Computed values

- MgBiS2Br (100) (C2/m), thickness t = 6.3 Å: HSE06 computed bandgap energy 2.1 eV